First-principles data

We ran transition-state theory on rev-vdW-DF2//r2SCAN+rVV10 on the reaction Si-O-H* + SiCl4 → Si-O-SiCl3* + HCl (next cycle's ligand exchange; following O-H* + SiCl4 → O-SiCl3* + HCl and then O-SiCl3* + H2O → O-SiCl2(OH)* + HCl and then O-SiCl2(OH)* + H2O → O-SiCl(OH)2* + HCl and then O-SiCl(OH)2* + H2O → O-Si(OH)3* + HCl; the grafted Si is bonded to one O of the surface) on α-cristobalite SiO2(101) with 4.9 single silanols per nm² (1.63 nm² cell) (remark: r2SCAN+rVV10 missed its lab check on barriers; a higher saddle may lie on the way) and found that its log10 of the rate of crossing the barrier in s⁻¹ (from the gas at 1 Torr, per free site, 100 °C) is -3.7, its log10 of the rate of crossing the barrier in s⁻¹ (from the gas at 1 Torr, per free site, 200 °C) is -2.7, its log10 of the rate of crossing the barrier in s⁻¹ (from the gas at 1 Torr, per free site, 300 °C) is -2.1, its log10 of the rate of crossing the barrier in s⁻¹ (from the gas at 1 Torr, per free site, 400 °C) is -1.6, its log10 of the rate constant of crossing the barrier in s⁻¹ (from the adsorbed state, 100 °C) is 2.4 and its log10 of the rate constant of crossing the barrier in s⁻¹ (from the adsorbed state, 200 °C) is 4.4.

We ran transition-state theory on ωB97M-V//r2SCAN+rVV10 on the reaction SiH3CH3(g) + H* → SiH2CH3* + H2(g) (exchange with a surface group; the two bonds swap partners) at a surface Ge atom on Ge(001)-(2×1):H (periodic surface cell, 2.56 nm²) (remark: not checked against measurements) and found that its log10 of the rate of crossing the barrier in s⁻¹ (from the gas at 1 Torr, per free site, 300 °C) is -18.1, its log10 of the rate of crossing the barrier in s⁻¹ (from the gas at 1 Torr, per free site, 400 °C) is -15.0, its log10 of the rate of crossing the barrier in s⁻¹ (from the gas at 1 Torr, per free site, 500 °C) is -12.6, its log10 of the rate constant of crossing the barrier in s⁻¹ (from the adsorbed state, 300 °C) is -10.3, its log10 of the rate constant of crossing the barrier in s⁻¹ (from the adsorbed state, 400 °C) is -6.8 and its log10 of the rate constant of crossing the barrier in s⁻¹ (from the adsorbed state, 500 °C) is -4.3.

We ran transition-state theory on RPBE//r2SCAN+rVV10 on the etch step (*Si)GeH2(OH) + H(g) → *Si• + GeH3(OH)(g) (H• breaking the last Ge-Si back bond, from the Ge side) on Si(111) surface with each topmost Si atom bonded to one H atom (supercell cross-section 1.15 nm²) (remark: r2SCAN+rVV10 missed its lab check on barriers; a lower path may exist; for an etchant aimed at that atom, though a free one may go elsewhere; semilocal DFT tends to lower or remove radicals' barriers) and found that its log10 of the rate of crossing the barrier in s⁻¹ (from the gas at 1 Torr, per free site, 25 °C) is 2.7, its log10 of the rate of crossing the barrier in s⁻¹ (from the gas at 1 Torr, per free site, 250 °C) is 3.8 and its log10 of the rate of crossing the barrier in s⁻¹ (from the gas at 1 Torr, per free site, 600 °C) is 4.5.